First-principles data

BiSb$_2$Te$_4$ [R-3m, No. 166] by DFT-r2SCAN (remark: doubtful) → DOS within ~0.4 eV of E$_F$ 0.451 states/eV per atom
Hf$_4$Co$_7$Ge$_3$Si$_3$ [R3m, No. 160], V$_{\mathrm{Hf}}$[0] center (12-fold site), supercell of 34 atoms by DFT-PBEsol → DOS within ~0.4 eV of E$_F$ 0.484 states/eV per atom